First-principles data

r2SCAN run on quartz (silica) (space group P3_221), (Zr(Si) + H(i)) complex, N↑ − N↓ equivalent to 0 μB at q = +1 and 1 μB at q = 0 (remark: one charge is never the lowest (negative U); such values missed their lab check) finished: E(q = +1, R_eq of q = 0) − E(q = +1, R_eq of q = +1) = 1.53 eV, electron–phonon coupling strength (Huang–Rhys factor) in charge state +1, from the geometry of charge state 0 = 50, effective phonon frequency ħΩ for charge state +1 in the +1/0 configuration coordinate diagram = 25 meV, E(q = 0, R_eq of q = +1) − E(q = 0, R_eq of q = 0) = 1.34 eV, electron–phonon coupling strength (Huang–Rhys factor) in charge state 0, from the geometry of charge state +1 = 41, effective phonon frequency ħΩ for charge state 0 in the +1/0 configuration coordinate diagram = 26 meV
harmonic transition-state theory on r2SCAN+rVV10//rev-vdW-DF2 run on the reaction CH3N(CH3)CH2CHN(CH3)CH3* → CH3N(CH3)CH2CH* + N(CH3)2* on Co/Si-terminated CoSi2(110) (remark: the same calculation in rev-vdW-DF2 missed its lab check on barriers) finished: decadic logarithm of the forward rate coefficient in s⁻¹ at 200 °C = 4.0, decadic logarithm of the forward rate coefficient in s⁻¹ at 300 °C = 5.7, decadic logarithm of the forward rate coefficient in s⁻¹ at 400 °C = 6.9, log10 of the reverse rate coefficient in s⁻¹ per surface site at 300 °C, for unit coverages of the reacting species = -4.2
r2SCAN on HSE06 geometries run on monoclinic gallium(III) oxide, (Ca(Ga) + Hf(Ga)) complex, charge +1, spin 1/2, on the Ga site with 6 O at a mean 2.00 Å and the Ga site with 6 O at a mean 2.00 Å, about C1 symmetry, nucleus: O with 3 Ga at 1.84 to 1.97 Å, 2.77 Å from the atom with the most spin (remark: in a test radical the isotropic part was over 25% off the all-electron value) finished: isotropic part of the ¹⁷O hyperfine tensor = -20.4 MHz, anisotropic ¹⁷O hyperfine coupling constant b (A∥ = a + 2b) = -17.7 MHz
r2SCAN run on amorphous In-Ga-Zn oxide (In:Ga:Zn = 1:3:2), O atom (bonded to 2 In and 1 Ga; 2.75 Å from the defect) at an O vacancy (charge 0; the missing O was bonded to 1 In and 2 Ga; nearest metals Ga at 1.8 Å, In at 1.8 Å, Ga at 2.8 Å, Ga at 3.3 Å and Zn at 3.3 Å) (remark: not checked against measurements; a learned potential made the glass; with the core hole its sign may differ) finished: O 1s BE shift (initial state only) vs. mean O BE of the defect-free film = -0.35 eV, O 1s binding energy shift in the initial-state approximation, relative to the same atom without the defect = -0.41 eV